formula  symmetry  functional  remark  formation energy [eV/atom]
PbPtLi2Sr  I4mm, no. 107  HSE06  -  -0.50
MgBaTe2  R-3m, no. 166  rMS-RPBEl  -  -1.31
HfZrIn  I4mm  r²SCAN+SOC  -  -0.26
CrTiZr2Hf2N6  C2, no. 5  r2SCAN  not the ground state  -1.68
ordered W1.5Mo0.5Co  Fmm2, no. 42  HSE06  doubtful: it includes the strain energy of another functional's geometry  0.32
V2Ta2CN3  Pmm2, no. 25  OFR2  doubtful: it includes the strain energy of another functional's geometry  -0.96
NaTlO2  R3m  RPA@r²SCAN  -  -1.19
TiNbPd4  Pmmm  optB88-vdW  doubtful: it includes the strain energy of another functional's geometry  -0.54
Ag5Co  Cmmm, no. 65  r²SCAN+rVV10  not the ground state  0.18
TaHf3CN3  P4/mmm, no. 123  LDA  -  -1.80
Sn3S2Se4  P-3m1, no. 164  LDA  doubtful: it includes the strain energy of another functional's geometry  -0.37
Rh4As4Se3S  Cm  MACE-MPA-0 (machine-learned potential)  -  -0.57